Simulation summary

- MgO in the rock-salt structure with Be occupying 1 of the 16 Mg sites in the cell, (001) film at +2% biaxial strain, space group Cm, pseudocubic axes a ≤ b, single domain at 0 K and fixed strain: r²SCAN+rVV10 with PBEsol's Born charges and ε∞ (remark: not checked against measurements; r2SCAN+rVV10 misses the rise in permittivity seen in real (Be,Mg)O films) effective out-of-plane k value over ±1 MV/cm 8.56, out-of-plane polarization change ΔP_⊥ under a field of 1 MV/cm applied in the stiffer sense 0.67 μC/cm², energy-storage density W at 1 MV/cm normal to the film in the stiffer sense 0.33 J/cm³
- Ruddlesden-Popper Sr3Ti2O7, (001) film at -0.5% biaxial strain, space group I4/mmm, the ideal Ruddlesden-Popper cell's axes a ≤ b, single domain at 0 K and fixed strain: GGA-PBEsol (remark: the same calculation in r2SCAN+rVV10 missed its lab check) effective out-of-plane k value over ±1 MV/cm 30.9, change in out-of-plane polarization from 0 to 1 MV/cm 2.65 μC/cm², energy-storage density W at 1 MV/cm normal to the film 1.33 J/cm³
- perovskite phase of CaTiO3, (001) film at -3% biaxial strain, space group Pm, pseudocubic axes a ≤ b, single domain at 0 K and fixed strain: GGA-PBEsol (remark: the same calculation in r2SCAN+rVV10 missed its lab check; the cell is polar, so this may be a frozen ferroelectric's response; r2SCAN+rVV10 overestimates undoped CaTiO3's permittivity) effective out-of-plane k value over ±1 MV/cm 37.8, out-of-plane polarization change ΔP_⊥ under a field of 1 MV/cm applied in the stiffer sense 3.02 μC/cm², energy-storage density W at 1 MV/cm normal to the film in the stiffer sense 1.47 J/cm³
- MgO in the rock-salt structure with Be occupying 4 of the 16 Mg sites in the cell, one quasi-random cell, (111) film clamped to the lattice of NbN, space group P1, pseudocubic axes a ≤ b ≤ c, single domain at 0 K and fixed strain: r²SCAN+rVV10 with PBEsol's Born charges and ε∞ (remark: not checked against measurements; the rock-salt cell is probably only metastable; the rock-salt cell is far from its ideal form; for one orientation of the dopants; r2SCAN+rVV10 misses the rise in permittivity seen in real (Be,Mg)O films) effective out-of-plane k value over ±1 MV/cm 11.4, change in out-of-plane polarization from 0 to 1 MV/cm 0.92 μC/cm², energy-storage density W at 1 MV/cm normal to the film 0.46 J/cm³
- MgO in the rock-salt structure with Be occupying 3 of the 16 Mg sites in the cell, single quasirandom supercell, lattice fixed at its zero-stress parameters, P1 symmetry, a ≤ b ≤ c in pseudocubic notation, single-domain state at 0 K: GGA-PBEsol (remark: not checked against measurements; r2SCAN+rVV10 misses the rise in permittivity seen in real (Be,Mg)O films) dielectric constant along b between fields of ±1 MV/cm 10.8, induced polarization ΔP along b at E = 1 MV/cm 0.87 μC/cm², dielectric energy density at an applied field of 1 MV/cm in the b direction 0.43 J/cm³
- rock-salt MgO, stress-free, space group Fm-3m, pseudocubic axes a ≤ b ≤ c, single domain at 0 K and fixed strain: GGA-PBEsol (remark: not checked against measurements; r2SCAN+rVV10 misses the rise in permittivity seen in real (Be,Mg)O films) c-axis relative permittivity between −1 and +1 MV/cm 10.1, ΔP_c at 1 MV/cm 0.80 μC/cm², energy stored per unit volume in a 1 MV/cm field parallel to c 0.40 J/cm³
- rutile TiO2 with 1 Zr for Ti in 8 formula units, stress-free, space group C2/m, the ideal rutile cell's axes a ≤ b, single domain at 0 K and fixed strain: r²SCAN+rVV10 with PBEsol's Born charges and ε∞ (remark: this method missed its lab check; undoped rutile TiO2 comes out much too soft) c-axis relative permittivity between −1 and +1 MV/cm 213, ΔP_c at 1 MV/cm 18.75 μC/cm², energy stored per unit volume in a 1 MV/cm field parallel to c 8.71 J/cm³
- perovskite-type SrTiO3 in which tin replaces 4 of the titanium atoms in 8 formula units, one quasi-random cell, stress-free, space group Cc, pseudocubic axes a ≤ b ≤ c, single domain at 0 K and fixed strain: r²SCAN+rVV10 with PBEsol's Born charges and ε∞ (remark: this method missed its lab check; seems to include a switch that may be irreversible; the cell is polar, so this may be a frozen ferroelectric's response; omits the quantum motion that keeps real SrTiO3 non-polar) large-signal permittivity along a over ±1 MV/cm 80.1, a-axis polarisation induced by a field of 1 MV/cm in the less polarisable sense 5.03 μC/cm², stored energy density at 1 MV/cm along a (stiffer field polarity) 2.09 J/cm³, a-axis polarisation induced by a field of 1 MV/cm in the more polarisable sense 8.97 μC/cm², energy stored per unit volume at 1 MV/cm along a, in the more easily polarised sense 2.39 J/cm³
- perovskite SrTiO3 with 1 Ce for Ti in 4 formula units, stress-free, space group P1, pseudocubic axes a ≤ b ≤ c, single domain at 0 K and fixed strain: DFT-LDA (remark: the same calculation in r2SCAN+rVV10 missed its lab check; seems to include a switch that may be irreversible; the cell is polar, so this may be a frozen ferroelectric's response; omits the quantum motion that keeps real SrTiO3 non-polar) dielectric constant along b between fields of ±1 MV/cm 205, ΔP_b at 1 MV/cm (stiffer polarity) 4.27 μC/cm², b-axis energy storage density (ESD) at 1 MV/cm in the stiffer sense 2.03 J/cm³, P_ind along b at 1 MV/cm (softer field polarity) 31.84 μC/cm², energy storage density at 1 MV/cm along b, in the softer direction 7.62 J/cm³
- perovskite phase of BaTiO3, single-domain R3m film, (001) orientation, biaxial strain of 0%, a ≤ b in pseudocubic notation, fixed cell at 0 K: GGA-PBEsol (remark: the same calculation in r2SCAN+rVV10 missed its lab check; the cell is polar, so this may be a frozen ferroelectric's response) effective out-of-plane k value over ±1 MV/cm 64.9, out-of-plane polarization change ΔP_⊥ under a field of 1 MV/cm applied in the stiffer sense 4.15 μC/cm², energy-storage density W at 1 MV/cm normal to the film in the stiffer sense 1.96 J/cm³
- perovskite-type SrHfO3 in which calcium replaces 6 of the strontium atoms in 8 formula units, single stress-free SQS, space group P21/m, pseudocubic axes a ≤ b ≤ c, single-domain response at 0 K and constant strain: r²SCAN+rVV10 with PBEsol's Born charges and ε∞ (remark: not checked against measurements) large-signal permittivity along a over ±1 MV/cm 32.6, electric-field-induced polarisation in the a direction at 1 MV/cm 2.80 μC/cm², ESD at 1 MV/cm along a 1.39 J/cm³
- Al-doped rutile TiO2 with 4 Al replacing Ti and 2 O vacancies per 12 formula units, lowest arrangement found, stress-free, space group Pmma, the ideal rutile cell's axes a ≤ b, single domain at 0 K and fixed strain: GGA-PBEsol (remark: the same calculation in r2SCAN+rVV10 missed its lab check; undoped rutile TiO2 comes out much too soft) c-axis relative permittivity between −1 and +1 MV/cm 44.8, ΔP_c at 1 MV/cm 3.87 μC/cm², energy stored per unit volume in a 1 MV/cm field parallel to c 1.92 J/cm³
- (La, N) co-substituted perovskite CaTiO3 (1 La on Ca sites and 1 N on O sites per 8 formula units), 0 K clamped monodomain response, lowest-energy atomic arrangement found, zero-stress geometry in P1, axes a_pc ≤ b_pc ≤ c_pc: r²SCAN+rVV10 with PBEsol's Born charges and ε∞ (remark: this method missed its lab check; functionals disagree on how polar it is; the cell is polar, so this may be a frozen ferroelectric's response; r2SCAN+rVV10 overestimates undoped CaTiO3's permittivity) c-axis relative permittivity between −1 and +1 MV/cm 164, P(1 MV/cm) − P(0) along c in the stiffer sense 12.33 μC/cm², stored energy density at 1 MV/cm along c (stiffer field polarity) 5.02 J/cm³, field-induced polarisation along c at 1 MV/cm, softer sense 16.54 μC/cm², capacitive energy density at a c-axis field of 1 MV/cm (dielectrically softer polarity) 4.43 J/cm³
- rutile TiO2 with 2 Te for Ti in 8 formula units, one quasi-random cell, stress-free, space group Cm, the ideal rutile cell's axes a ≤ b, single domain at 0 K and fixed strain: r²SCAN+rVV10 with PBEsol's Born charges and ε∞ (remark: this method missed its lab check; the cell is polar, so this may be a frozen ferroelectric's response; undoped rutile TiO2 comes out much too soft) dielectric constant along b between fields of ±1 MV/cm 159, ΔP_b at 1 MV/cm (stiffer polarity) 13.25 μC/cm², b-axis energy storage density (ESD) at 1 MV/cm in the stiffer sense 5.36 J/cm³, P_ind along b at 1 MV/cm (softer field polarity) 14.73 μC/cm², energy storage density at 1 MV/cm along b, in the softer direction 6.54 J/cm³
- perovskite SrTiO3 with 1 Zr for Ti in 4 formula units, (110) film at +2% biaxial strain, space group P1, pseudocubic axes a ≤ b, single domain at 0 K and fixed strain: GGA-PBEsol (remark: the same calculation in r2SCAN+rVV10 missed its lab check; for one orientation of the dopants; seems to include a switch that may be irreversible; the cell is polar, so this may be a frozen ferroelectric's response; omits the quantum motion that keeps real SrTiO3 non-polar) effective out-of-plane k value over ±1 MV/cm 155, out-of-plane polarization change ΔP_⊥ under a field of 1 MV/cm applied in the stiffer sense 6.96 μC/cm², energy-storage density W at 1 MV/cm normal to the film in the stiffer sense 3.45 J/cm³
- In/Cl co-substituted rutile TiO2 (2 Ti-site In and 2 O-site Cl per 8 f.u.), lowest arrangement found, stress-free, space group Imma, the ideal rutile cell's axes a ≤ b, single domain at 0 K and fixed strain: GGA-PBEsol (remark: the same calculation in r2SCAN+rVV10 missed its lab check; undoped rutile TiO2 comes out much too soft) dielectric constant along b between fields of ±1 MV/cm 128, induced polarization ΔP along b at E = 1 MV/cm 11.23 μC/cm², dielectric energy density at an applied field of 1 MV/cm in the b direction 4.60 J/cm³
- MgO with the sodium chloride structure, (111) film clamped to the lattice of TiN, space group Fm-3m, pseudocubic axes a ≤ b ≤ c, single domain at 0 K and fixed strain: GGA-PBEsol (remark: not checked against measurements; functionals give different space groups; r2SCAN+rVV10 misses the rise in permittivity seen in real (Be,Mg)O films) effective out-of-plane k value over ±1 MV/cm 10.0, change in out-of-plane polarization from 0 to 1 MV/cm 0.80 μC/cm², energy-storage density W at 1 MV/cm normal to the film 0.40 J/cm³
- Ruddlesden-Popper Sr5Ti4O13, (001) film at +2% biaxial strain, space group Cmc21, the ideal Ruddlesden-Popper cell's axes a ≤ b, single domain at 0 K and fixed strain: DFT-LDA (remark: the same calculation in r2SCAN+rVV10 missed its lab check; the cell is polar, so this may be a frozen ferroelectric's response) effective out-of-plane k value over ±1 MV/cm 33.6, change in out-of-plane polarization from 0 to 1 MV/cm 2.89 μC/cm², energy-storage density W at 1 MV/cm normal to the film 1.44 J/cm³
- (Na, F) co-substituted perovskite SrTiO3 (1 Na on Sr sites and 1 F on O sites per 4 formula units), clamped single-domain crystal at 0 K, lowest-energy atomic arrangement found, optimized at zero stress, space group Cm, referred to pseudocubic axes a ≤ b ≤ c: DFT-LDA (remark: the same calculation in r2SCAN+rVV10 missed its lab check; the cell is polar, so this may be a frozen ferroelectric's response; omits the quantum motion that keeps real SrTiO3 non-polar) dielectric constant along b between fields of ±1 MV/cm 103, induced polarization ΔP along b at E = 1 MV/cm 9.00 μC/cm², dielectric energy density at an applied field of 1 MV/cm in the b direction 3.76 J/cm³
- perovskite-type SrTiO3 in which barium replaces 3 of the strontium atoms in 4 formula units, lowest arrangement found, (001) film at -3% biaxial strain, space group P4mm, pseudocubic axes a ≤ b, single domain at 0 K and fixed strain: DFT-LDA (remark: the same calculation in r2SCAN+rVV10 missed its lab check; for one orientation of the dopants; the cell is polar, so this may be a frozen ferroelectric's response; omits the quantum motion that keeps real SrTiO3 non-polar) effective out-of-plane k value over ±1 MV/cm 24.6, out-of-plane polarization change ΔP_⊥ under a field of 1 MV/cm applied in the stiffer sense 2.03 μC/cm², energy-storage density W at 1 MV/cm normal to the film in the stiffer sense 1.00 J/cm³
- anatase-phase TiO2 with 1 Ti replaced by P and 1 O replaced by N in a cell of 8 formula units, lowest-energy configuration found, relaxed to zero stress, space group P1, parent anatase axes with a ≤ b, single domain at 0 K and constant strain: GGA-PBEsol (remark: the same calculation in r2SCAN+rVV10 missed its lab check; the field probably drives it into or near another form; the cell is polar, so this may be a frozen ferroelectric's response) dielectric constant along b between fields of ±1 MV/cm 68.0, ΔP_b at 1 MV/cm (stiffer polarity) 3.85 μC/cm², b-axis energy storage density (ESD) at 1 MV/cm in the stiffer sense 1.84 J/cm³, P_ind along b at 1 MV/cm (softer field polarity) 8.02 μC/cm², energy storage density at 1 MV/cm along b, in the softer direction 4.54 J/cm³
- rutile phase of TiO2, (101) film strained 50% of the way to the lattice of RuO2, space group P21/c, the ideal rutile cell's axes, single domain at 0 K and fixed strain: r²SCAN+rVV10 with PBEsol's Born charges and ε∞ (remark: this method missed its lab check; undoped rutile TiO2 comes out much too soft) effective out-of-plane k value over ±1 MV/cm 258, change in out-of-plane polarization from 0 to 1 MV/cm 22.78 μC/cm², energy-storage density W at 1 MV/cm normal to the film 9.96 J/cm³
- (Sc, W) co-doped anatase TiO2 (2 Sc_Ti + 1 W_Ti in 16 f.u.), lowest-energy arrangement identified, zero stress, space group P-4m2, ideal anatase setting with a ≤ b, monodomain, clamped (constant-strain) response at 0 K: DFT-LDA (remark: the same calculation in r2SCAN+rVV10 missed its lab check; functionals give different space groups) dielectric constant along b between fields of ±1 MV/cm 58.1, induced polarization ΔP along b at E = 1 MV/cm 5.06 μC/cm², dielectric energy density at an applied field of 1 MV/cm in the b direction 2.37 J/cm³
- TiO2 in the rutile structure with Hf occupying 5 of the Ti sites in 8 formula units, one quasi-random cell, stress-free, space group Imm2, the ideal rutile cell's axes a ≤ b, single domain at 0 K and fixed strain: GGA-PBEsol (remark: the same calculation in r2SCAN+rVV10 missed its lab check; the cell is polar, so this may be a frozen ferroelectric's response; undoped rutile TiO2 comes out much too soft) c-axis relative permittivity between −1 and +1 MV/cm 53.6, ΔP_c at 1 MV/cm 4.66 μC/cm², energy stored per unit volume in a 1 MV/cm field parallel to c 2.32 J/cm³
- (Y, Sb) co-doped anatase TiO2 (1 Y_Ti + 1 Sb_Ti in 8 f.u.), lowest-energy configuration found, relaxed to zero stress, space group P1, parent anatase axes with a ≤ b, single domain at 0 K and constant strain: GGA-PBEsol (remark: the same calculation in r2SCAN+rVV10 missed its lab check; functionals disagree on whether it's polar; seems to include a switch that may be irreversible; the cell is polar, so this may be a frozen ferroelectric's response) dielectric constant along b between fields of ±1 MV/cm 92.6, ΔP_b at 1 MV/cm (stiffer polarity) 4.20 μC/cm², b-axis energy storage density (ESD) at 1 MV/cm in the stiffer sense 2.02 J/cm³, P_ind along b at 1 MV/cm (softer field polarity) 12.02 μC/cm², energy storage density at 1 MV/cm along b, in the softer direction 2.20 J/cm³
- anatase TiO2/ZrO2 (100) superlattice, 2 and 1 cation planes in turn, stress-free, space group C2/m, the ideal anatase cell's axes, single domain at 0 K and fixed strain: DFT-LDA (remark: the same calculation in r2SCAN+rVV10 missed its lab check) dielectric constant perpendicular to the layers from a finite difference between ±1 MV/cm 43.6, electric-field-induced polarisation along the stacking direction at 1 MV/cm 3.78 μC/cm², capacitive energy density with an electric field of 1 MV/cm across the layers 1.88 J/cm³
- TiO2 in the rutile structure with Zr occupying 1 of the Ti sites in 8 formula units, (110) film clamped to the lattice of IrO2, space group P1, the ideal rutile cell's axes a ≤ b, single domain at 0 K and fixed strain: r²SCAN+rVV10 with PBEsol's Born charges and ε∞ (remark: this method missed its lab check; for one orientation of the dopants; seems to include a switch that may be irreversible; the cell is polar, so this may be a frozen ferroelectric's response; undoped rutile TiO2 comes out much too soft) effective out-of-plane k value over ±1 MV/cm 260, out-of-plane polarization change ΔP_⊥ under a field of 1 MV/cm applied in the stiffer sense 18.64 μC/cm², energy-storage density W at 1 MV/cm normal to the film in the stiffer sense 9.38 J/cm³
- K/Ta co-substituted Sr3Ti2O7 (Ruddlesden-Popper phase, 2 K replacing Sr and 2 Ta replacing Ti in 2 f.u.), lowest arrangement found, stress-free, space group C2, the ideal Ruddlesden-Popper cell's axes a ≤ b, single domain at 0 K and fixed strain: GGA-PBEsol (remark: the same calculation in r2SCAN+rVV10 missed its lab check; the cell is polar, so this may be a frozen ferroelectric's response) large-signal permittivity along a over ±1 MV/cm 104, electric-field-induced polarisation in the a direction at 1 MV/cm 9.10 μC/cm², ESD at 1 MV/cm along a 3.89 J/cm³
- perovskite phase of BaZrO3, single-domain I4/mcm film, (001) orientation, biaxial strain of -2%, a ≤ b in pseudocubic notation, fixed cell at 0 K: GGA-PBEsol (remark: not checked against measurements) effective out-of-plane k value over ±1 MV/cm 60.3, change in out-of-plane polarization from 0 to 1 MV/cm 5.25 μC/cm², energy-storage density W at 1 MV/cm normal to the film 2.59 J/cm³
- perovskite-type BaTiO3 in which hafnium replaces 2 of the titanium atoms in 8 formula units, one quasi-random cell, stress-free, space group Cm, pseudocubic axes a ≤ b ≤ c, single domain at 0 K and fixed strain: r²SCAN+rVV10 with PBEsol's Born charges and ε∞ (remark: this method missed its lab check; the cell is polar, so this may be a frozen ferroelectric's response) dielectric constant along b between fields of ±1 MV/cm 46.5, ΔP_b at 1 MV/cm (stiffer polarity) 3.58 μC/cm², b-axis energy storage density (ESD) at 1 MV/cm in the stiffer sense 1.74 J/cm³, P_ind along b at 1 MV/cm (softer field polarity) 4.48 μC/cm², energy storage density at 1 MV/cm along b, in the softer direction 2.37 J/cm³
- Sc/Cl co-substituted rutile TiO2 (2 Ti-site Sc and 2 O-site Cl per 8 f.u.), lowest arrangement found, stress-free, space group Imma, the ideal rutile cell's axes a ≤ b, single domain at 0 K and fixed strain: DFT-LDA (remark: the same calculation in r2SCAN+rVV10 missed its lab check; undoped rutile TiO2 comes out much too soft) dielectric constant along b between fields of ±1 MV/cm 88.3, induced polarization ΔP along b at E = 1 MV/cm 7.73 μC/cm², dielectric energy density at an applied field of 1 MV/cm in the b direction 3.73 J/cm³
- Sn-substituted anatase TiO2 (3 Sn on Ti sites per 8 formula units), single quasirandom P2 supercell at zero stress, a ≤ b along the ideal anatase axes, single-domain state at 0 K with strain held fixed: DFT-LDA (remark: the same calculation in r2SCAN+rVV10 missed its lab check) dielectric constant along b between fields of ±1 MV/cm 35.0, ΔP_b at 1 MV/cm (stiffer polarity) 2.99 μC/cm², b-axis energy storage density (ESD) at 1 MV/cm in the stiffer sense 1.48 J/cm³, P_ind along b at 1 MV/cm (softer field polarity) 3.02 μC/cm², energy storage density at 1 MV/cm along b, in the softer direction 1.48 J/cm³